DFT results

At the DFT-LDA level, CuRbS [No. 139] shows a me* of 0.49 mₑ. According to HSE06 hybrid DFT, HfCdAg₂Se₂Te₂ [No. 42] (remark: doubtful) has a me* of 0.65 mₑ.